Calculated properties

PET-OMat-S (machine-learned potential) run on Cu3Au-type Ni3Pt finished: E_f = -0.07 eV per atom
DFT (PBE) run on orthorhombic MgO2Zn (space group No. 26) (remark: doubtful: it includes the strain energy of another functional's geometry) finished: E_f = -1.94 eV per atom
TPSS run on hexagonal CPb2Sn (space group No. 186) (remark: doubtful: it includes the strain energy of another functional's geometry) finished: E_f = 0.83 eV per atom
PET-OMat-S (machine-learned potential) run on monoclinic AlAsBSb (space group No. 6), superlattice period 1 + 1 finished: E_f = 0.18 eV per atom
DFT (PBEsol) run on trigonal Co3N2Ni3 (space group No. 149), superlattice period 2 + 2 finished: E_f = -0.06 eV per atom
DFT (r2SCAN) run on rhombohedral SiSn (space group No. 166) finished: E_f = 0.26 eV per atom
DFT (PBEsol) run on orthorhombic Ge2NbTi (space group No. 47) finished: E_f = -0.42 eV per atom
SevenNet-l3i5 (machine-learned potential) run on tetragonal Co2GeRu2SiZn2 (space group No. 115), superlattice period 1 + 1 finished: E_f = -0.22 eV per atom
rVV10 run on CrSe2, sheet finished: E_f = -0.29 eV per atom
DFT (r2SCAN) run on LiSbSe2 (space group Pmmn) finished: E_f = -0.71 eV per atom
DFT (PBE) run on hexagonal AgCo2Pd (space group No. 187), superlattice period 1 + 1 finished: E_f = 0.27 eV per atom
DFT (PBE) run on monoclinic NbPS2SbTa (space group No. 8), superlattice period 1 + 1 finished: E_f = -0.62 eV per atom
DFT (r2SCAN) run on TaMoW6 (space group R-3m), 2 + 2 superlattice finished: E_f = -0.05 eV per atom
BLYP run on rhombohedral KNaNbO6Ta (space group No. 146), superlattice period 1 + 1 finished: E_f = -2.80 eV per atom
DFT (LDA) run on orthorhombic BrClCu2 (space group No. 26) finished: E_f = -0.47 eV per atom
DFT (PBE) run on tetragonal AgCuIn2S4 (space group No. 82) finished: E_f = -0.46 eV per atom
DFT (r2SCAN) run on antifluorite Na2Se finished: E_f = -1.27 eV per atom [experimental value: formation enthalpy -82 kcal/mol (CaF2 type, 298 K)]
PET-OMat-S (machine-learned potential) run on Cs2SnPbCl6 (space group P4/mmm), 1 + 1 superlattice finished: E_f = -1.66 eV per atom
PET-OMAD-S (machine-learned potential) run on MgCdHgTe3 (space group Imm2) finished: E_f = -0.44 eV per atom
DFT (PBE) run on tetragonal BaMoO6SrW (space group No. 123), superlattice period 2 + 2 finished: E_f = -2.40 eV per atom
SevenNet-l3i5 (machine-learned potential) run on trigonal CdHgO2 (space group No. 156) finished: E_f = -0.59 eV per atom
DFT (PBE) run on monoclinic Al2Na6Zn (space group No. 12) finished: E_f = 0.10 eV per atom
vdW-DF-C09 run on MoSSe, two-dimensional (2D) nanosheet finished: E_f = -0.82 eV per atom
DFT (PBEsol) run on monoclinic Ge3Si3Sn2 (space group No. 4), superlattice period 2 + 2 finished: E_f = 0.08 eV per atom
DFT (LDA) run on trigonal CNTaV (space group No. 156) (remark: doubtful: it includes the strain energy of another functional's geometry) finished: E_f = -0.99 eV per atom
DFT (PBE) run on hexagonal AgAsBa (space group No. 194) finished: E_f = -0.81 eV per atom
PBE+D3 run on monoclinic AlGaIn4N6 (space group No. 7), superlattice period 2 + 2 (remark: doubtful: it includes the strain energy of another functional's geometry) finished: E_f = -0.24 eV per atom
DFT (PBEsol) run on trigonal Br3Cs2I3V2 (space group No. 164), superlattice period 2 + 2 (remark: not the ground state) finished: E_f = -1.23 eV per atom
DFT (PBE) run on SbTaC2 (space group P63mc) (remark: doubtful: it includes the strain energy of another functional's geometry) finished: E_f = 0.62 eV per atom
DFT (PBE) run on cubic BLi2Sb (space group No. 225) finished: E_f = 0.39 eV per atom
optB88-vdW run on tetragonal AlC2CdNi6 (space group No. 123), superlattice period 2 + 2 (remark: doubtful: it includes the strain energy of another functional's geometry) finished: E_f = -0.12 eV per atom
PBE+D3(BJ) run on NbMoSe2S2 (space group Cm), 1 + 1 superlattice finished: E_f = -0.92 eV per atom